Computed values

compound	symmetry	case	functional	result
macedonite (TiPbO3)	-	Ge atom occupying a Pb lattice site (Ge_{Pb}), site fraction 1/8	r²SCAN	cell parameter a 3.820 Å; unit-cell edge length c 4.553 Å; ⟨d_NN⟩ (dopant site, 8-fold coordination) 2.570 Å; relative change in volume per atom 0.323 %
ordered Hf0.2Ti0.8C	I4/m	-	LDA	mean density of states in a window of roughly ±0.2 eV centred on E_F 0.152 states/eV per atom
CrRb3O8	I-42m	Mn atom occupying a Cr lattice site (Mn_{Cr}), site fraction 1/4	r²SCAN	net μ_spin per cell 5 μ_B; largest local magnetic moment (spin contribution) 2.486 μ_B
Ti3Ta4C7	R3m	-	PET-MAD-S 1.6 (machine-learned potential)	enthalpy of formation -0.9 eV atom⁻¹